DFT results

Compound	System	Functional	Remark	Quadrupole coupling C_Q of ¹¹⁵In [MHz]	Field-gradient asymmetry η
a-InGaZnO4 (cooling rate 270 K/ps)	In atom (bonded to 6 O; 3.93 Å from the defect) at an O vacancy holding two H (charge 0; as two H on metals; the missing O was bonded to 2 In and 2 Ga; nearest metals Ga at 1.8 Å, In at 2.1 Å, Ga at 2.4 Å, In at 2.5 Å and In at 3.6 Å)	r2SCAN meta-GGA	such values missed their lab check, which had only other elements; a learned potential made the glass	246	0.43